Simulation summary

Calculations on O$_3$ on the clean bixbyite In$_2$O$_3$(111) surface (coverage 0.56 per nm², reacted: split into O2 (on In) and O (on In and O), 1 O-O bond opened) with HSE06-D3//r2SCAN+rVV10 (remark: other products may be lower) yield a ΔE$_{ads}$, reactive, from the gas phase (exothermic < 0) of -1.41 eV.

With CCSD(T)//PBE0-D3(BJ), we obtain for the gas-phase reaction ZnH(NEt2) → ZnH2 + EtN=CHMe (remark: not checked against measurements) a molar enthalpy of reaction, Δ_rH_m, at 298 K of 110.5 kJ/mol.

Calculations on an H atom (neighbours Zn at 1.82 Å (which has 4 O), Zn at 1.84 Å (4 O); nearest O at 2.49 and 2.49 Å) with the most spin in its sphere at interstitial H (charge 0; as H on metal; nearest metals Zn at 1.8 Å, Zn at 1.8 Å, Zn at 2.7 Å, Zn at 2.9 Å and Zn at 2.9 Å) in amorphous Ga-Zn oxide (Ga:Zn = 1:5) with r2SCAN meta-GGA (remark: a learned potential made the glass; this form is never the stable one in HSE06) yield a s-projected atomic spin population (PAW sphere) of 0.174 electrons.

Calculations on gaseous MnMe2⁻ (quintet, anion of: dimethylmanganese) with ωB97X-D3(BJ) yield a Mn Hirshfeld charge of -0.05 e, a Hirshfeld fragment charge per coordinated methyl group of -0.48 e, a Hirshfeld atomic spin population of manganese of 4.08 and a sum of Hirshfeld atomic spin populations within each CH3 ligand of -0.04.

Calculations on the reaction SiCl3CH3* → SiCl2CH3* + Cl* on Ru(0001) with harmonic transition-state theory on r2SCAN+rVV10//rev-vdW-DF2 (remark: the same calculation in rev-vdW-DF2 missed its lab check on barriers) yield a log10 of the forward rate coefficient in s⁻¹ at 200 °C of 7.2, a log10 of the forward rate coefficient in s⁻¹ at 300 °C of 8.2, a log10 of the forward rate coefficient in s⁻¹ at 400 °C of 8.8, a log10 k$_b$ (s⁻¹ per site, unit coverages) at 300 °C of -12.4 and a common logarithm of the reaction probability per molecule striking the surface from the gas at 300 °C of -0.8.

With r2SCAN-D4//ωB97X-D3(BJ), we obtain for the gas-phase dissociative ionization e⁻ + ZnEt(NEt2) → Zn(NEt2)⁺ + C2H5 + 2 e⁻ (remark: not checked against measurements) an E$_{th}$ (thermochemical, 0 K) of 9.75 eV.

Calculations on Rh2Al5 (P63/mmc) with rev-vdW-DF2 (remark: not checked against measurements) yield a Gibbs free energy of formation at 200 °C (harmonic approximation) of -0.715 eV atom⁻¹, a Gibbs free energy of formation at 300 °C (harmonic approximation) of -0.712 eV atom⁻¹ and a Gibbs free energy of formation at 400 °C (harmonic approximation) of -0.709 eV atom⁻¹.

Calculations on BaPt$_2$Ga$_2$ (#14) (r2SCAN structure, axes b < c < a) with PBEsol + Boltzmann transport with a constant mean free path (remark: the same calculation in r2SCAN missed its lab check; so anisotropic that a polycrystal's value can lie far from the mean) yield a n$_H$(295 K) from the magnitude of the mean Hall coefficient of 1.34 ×10²² cm⁻³ and a Hall mobility per nm of mean free path at 295 K of 1.58 cm2/V·s.

With r2SCAN+rVV10, we obtain for one CO2 molecule in porous methylated silica glass (SiCOH) containing two CH3 groups per three Si (modeled by Si$_{27}$C$_{18}$O$_{45}$H$_{54}$) (at one cell's lowest site, centred 2.71 Å from the nearest atom of the undisturbed glass, closest contact O to H 2.76 Å, at rest) (remark: the glass is a bond-switching model) a guest harm. vib. freq. (7th highest, glass fixed) of 80 cm⁻¹, a guest harm. vib. freq. (8th highest, glass fixed) of 60 cm⁻¹ and a guest harm. vib. freq. (9th highest, glass fixed) of 50 cm⁻¹.

With scalar-relativistic r2SCAN, we obtain for the Ne–Au pair (neutral atoms, isolated) (lowest electronic state found) a HOMO energy at 2 Å of -5.66 eV, a HOMO energy at 2.2 Å of -5.85 eV, a HOMO energy at 2.4 Å of -6.01 eV, a HOMO energy at 2.6 Å of -6.12 eV and a HOMO energy at 2.8 Å of -6.21 eV.

Calculations on Zn substituting for Ge (Zn$_{\mathrm{Ge}}$) in rutile GeO$_2$ (#136) (charge -2, atom: Ge with 6 O at 1.81 to 1.93 Å, 2.8 Å from the defect) with r2SCAN ΔSCF (remark: such values missed their lab check) yield a Ge 2p binding energy shift with respect to the pristine bulk of -0.93 eV, an initial-state contribution to the Ge 2p core-level shift relative to the perfect crystal of -0.95 eV and a final-state contribution to the Ge 2p core-level shift relative to the perfect crystal of 0.02 eV.

Calculations on gaseous GaMe(CF3)⁻ (singlet, anion of: methyl(trifluoromethyl)gallium) with ωB97X-D3(BJ) yield a ZPE of 1.267 eV.

With ωB97M-V//ωB97X-D3(BJ), we obtain for the gas-phase dissociation WF3Cl2 → WF3Cl + Cl (remark: not checked against measurements; a ground state's spin is unsure) an energy required to break the bond at T = 0 K of 3.31 eV.

With r2SCAN-D4//ωB97X-D3(BJ), we obtain for the gas-phase bond fission of ScOCl yielding ScO + Cl (remark: not checked against measurements) an energy required to break the bond at T = 0 K of 4.84 eV.

With binary-encounter-Bethe (BEB) theory on Hartree-Fock orbitals with an ωB97M-V threshold, we obtain for gaseous WO2I (name: iododioxotungsten) (remark: not checked against measurements; Hartree-Fock's electronic state may differ from DFT's) a total EI cross section (70 eV) of 10.8 Å², a total EI cross section (100 eV) of 10.6 Å², a total EI cross section (200 eV) of 8.53 Å², a total EI cross section (500 eV) of 5.11 Å² and a total EI cross section (1000 eV) of 3.12 Å².

Calculations on the Si–Tl pair (neutral atoms, isolated) (lowest electronic state found, head-on collision, by centre-of-mass energy) with scalar-relativistic Hartree-Fock (remark: not checked against measurements) yield a distance of closest approach r$_0$ at E = 300 eV of 0.834 Å, a distance of closest approach r$_0$ at E = 1000 eV of 0.588 Å and a distance of closest approach r$_0$ at E = 3000 eV of 0.4093 Å.

Calculations on As-substituted 2H-WS$_2$ (P63/mmc, 2.08% of S replaced, N_As = 7.7×10²⁰ cm⁻³) (bulk layered crystal, periodic array of neutral dopants, at the undoped r2SCAN+rVV10 lattice, no spin-orbit coupling) with HSE06 on r2SCAN+rVV10 geometries (remark: not checked against measurements) yield an energy of the conduction valley at 0.25 of the way from K to H relative to the band edge (undoped host) of 0.122 eV and a change on doping in the energy of the conduction valley at 0.25 of the way from K to H relative to the band edge of 0.010 eV.

With r2SCAN+rVV10, we obtain for In-substituted wurtzite AlN (16.7% cation-site substitution) ((0001) film at +3% biaxial strain, one quasi-random Al40In8N48 cell) a crystallographic density of 3.993 g/cm3, an effective polar phonon frequency perpendicular to the c axis of 582 cm⁻¹ and an effective polar phonon frequency for E ∥ c of 547 cm⁻¹.

Calculations on gaseous Hf(tBu)Cl3 (name: (tert-butyl)trichlorohafnium) with r2SCAN-D4//ωB97X-D3(BJ) (remark: not checked against measurements) yield a vertical ionization energy of 8.70 eV, an adiabatic ionization energy of 7.93 eV, an EA (vertical) of 0.19 eV, an electron affinity E(optimized neutral) − E(optimized anion) of 0.73 eV and a vertical detachment energy of the anion of 1.79 eV.

With rev-vdW-DF2, we obtain for the reaction MoO2Br* → MoO2* + Br* on Mo(110) (remark: this method puts whole depositions too far uphill) a ΔE of reaction with adsorbates at infinite separation of -0.55 eV.

With PBEsol at r2SCAN's lattice, we obtain for interstitial N in α-quartz SiO2 (P3221) (charge 0, C1 symmetry) a d(N–O) at the defect of 1.313 Å.

Calculations on wurtzite AlN with 12.5% Zn and 4.17% W on the cation sublattice (stress-free, one quasi-random Al40Zn6W2N48 cell, single domain) with DFT-LDA (remark: the same calculation in r2SCAN+rVV10 missed its lab check) yield a piezoelectric charge coefficient (d33) of 7.9 pm/V, a piezoelectric charge coefficient (d31) of -3.1 pm/V, a piezoelectric charge coefficient (d15) of -3.4 pm/V and a d33,f (clamped film, along c) of 5.63 pm/V.

With r2SCAN meta-GGA, we obtain for GaAs (F-43m) with S replacing 3.7% of the As atoms (8.1×10²⁰ cm⁻³) (periodic array of neutral dopants, at the undoped r2SCAN lattice) (remark: not checked against measurements) a spin-orbit correction to the Fermi energy measured from the conduction band minimum of the undoped host with rigid bands at the same electron density of -0.001 eV.

Calculations on the gas-phase reaction Al(EtCp) → Al + EtCp with rev-vdW-DF2//PBE0-D3(BJ) (remark: not checked against measurements) yield a 298 K enthalpy of reaction of 369.4 kJ/mol.